Computed values

- WC-type niobium nitride: DFT (PBEsol) D_calc 8.33 g cm⁻³, energy relative to competing phases -90 meV atom⁻¹, DOS(EF) 0.11 per eV per atom [experiment: NbN (NaCl type, Fm-3m): density 8.4 g/cm³]
- Ag5Au2 intermetallic in C2/c, Ir as a dilute alloying solute: r2SCAN meta-GGA enthalpy of dissolution per Ir atom 1.42 eV, heat of solution of iridium at its solubility limit 1.42 eV, V(cell with one Ir solute) − V(pristine cell) -4.5 Å3, solute–vacancy binding energy of iridium -0.06 eV